Within GGA-PBEsol, ScMnO3 (space group P63/mmc) is found to have a N(E) within ~0.2 eV of E_F of 0.134 states/eV per atom, a degree of spin polarisation around E_F of -29.48 % and a maximum local spin moment of 3.404 μB. Experimentally, ScMnO3 (hexagonal, P63cm) has an ordered moment of 4 μB (for Mn, 4.2 K, approximate).